Simulation summary

According to HSE06 (relaxed in HSE06), low-density amorphous InGaZnO4 (4.75 g/cm³) containing one interstitial N2 molecule (at a site beside a void where it rests at charge 0 as an N2 molecule, with N bonded to no metal, and N bonded to Zn at 2.30 Å, Fermi level at the conduction band minimum, against N2 gas) (remark: a learned potential made the glass; not checked against measurements; without dispersion; one site in one model) has an E_form, charge state 0 of -0.15 eV.
According to rev-vdW-DF2, CCC(C)O on Ru(10-11) (remark: this method missed its lab check) has a formation energy relative to CH4(g), H2O(g) and H2(g) of 5.13 eV.
According to rev-vdW-DF2, atomic Ir adsorbed on Ir(111) precovered with 5.8 CO per nm² (1.03 nm² cell) (remark: this method missed its lab check on clean surfaces) has a formation energy with solid elemental Ir as reference of 2.00 eV and a change in E_ads with respect to the pristine surface (positive = less strongly bound) of 0.17 eV.
According to HSE, a Ge vacancy near the interface of coherently strained Si0.75Ge0.25 on a Si(001) substrate (0.7 Å into the Si0.75Ge0.25 from interface 1, at a site bonded to 4 Si, Fermi level at the VBM of Si0.75Ge0.25, against Ge) (remark: one site in one model; not checked against measurements) has an E_form(q = -2) of 4.82 eV.
At the rev-vdW-DF2 level, CF2C(O)CC(CF3)O on Cu(111) (remark: this method missed its lab check) shows a formation energy referenced to gas-phase H2O, CH4, HF and H2 of 10.72 eV.
At the RPBE//rev-vdW-DF2 level, OH adsorbate on the aluminum-terminated (001) face of θ-CuAl2 (remark: the same calculation in rev-vdW-DF2 missed its lab check) shows a formation energy with H2O(g) and H2(g) as reference states of -1.12 eV.
At the HISS level, an O vacancy near the interface of amorphous HfO2 on amorphous InGaZn4O7 (5.5 Å into the amorphous InGaZn4O7 from interface 1, at a site bonded to 1 In + 3 Zn, Fermi level at the VBM of amorphous InGaZn4O7, against O2 molecules) (remark: one site in one model; not converged with the cell's size; not checked against measurements) shows an E_form(q = +1) of 1.33 eV.
According to RPBE//rev-vdW-DF2, AlH(CH3)(ads) on RhAl(110) with Al/Rh termination (remark: the same calculation in rev-vdW-DF2 missed its lab check; a bond is so stretched that an adsorbate may be little more than its pieces) has an E_form (ref. Al(s), CH4(g)) of -0.94 eV.
According to r²SCAN+rVV10//rev-vdW-DF2, CHCC on Mo(110) (remark: the same calculation in rev-vdW-DF2 missed its lab check) has a formation energy with CH4(g) and H2(g) as reference states of 2.91 eV.
According to r²SCAN+rVV10//rev-vdW-DF2, (CH3)3CNH adsorbed on Si-terminated t-WSi2(112) (remark: the same calculation in rev-vdW-DF2 missed its lab check) has a formation energy relative to CH4(g), NH3(g) and H2(g) of 1.58 eV.
According to RPBE//rev-vdW-DF2, the cyclo-CCCH2CH2CHCHCHCH2 adsorption structure on Rh(211) (remark: the same calculation in rev-vdW-DF2 missed its lab check) has a formation energy with CH4(g) and H2(g) as reference states of 9.17 eV.
At the HSE06 (relaxed in HSE06) level, F_i in a-In-Ga-Zn-O (In:Ga:Zn = 2:1:1) (at a site where it rests at charge -1 as a fluoride ion, with F bonded to In at 2.15 Å, Zn at 2.19 Å, Ga at 2.28 Å, In at 2.61 Å, Fermi level at the conduction band minimum, against ½F2) (remark: a learned potential made the glass; not checked against measurements; one site in one model) shows an E_form, charge state -1 of -3.10 eV.